bare NiSi(010) surface, indexed in Pnma with b as the shortest axis, MoCl5 adsorbed, in-plane cell area 1.13 nm²
functional: transition-state theory on r2SCAN+rVV10
remark: not checked against measurements; the slab has a lower form
Arrhenius E_des for intact molecular desorption at 250 °C: 4.47 eV
log10 of the attempt frequency for molecular desorption in s⁻¹ at 250 °C: 18.9
log10 of the molecular desorption rate constant in s⁻¹ at 150 °C: -34.3
log10 of the molecular desorption rate constant in s⁻¹ at 250 °C: -24.1
log10 of the molecular desorption rate constant in s⁻¹ at 350 °C: -17.2
log10 of the molecular desorption rate constant in s⁻¹ at 450 °C: -12.3